DFT results

crystal & space group & method & result \\
\hline
cesium rubidium gadolinium fluoride CsRb2GdF6 & C2/m, #12 & r2SCAN & magnetisation 0.36 T \\
V-Co compound V5Co & Cmmm, #65 & r2SCAN & magnetisation 0.031 T; spin polarisation at Fermi level 20 % \\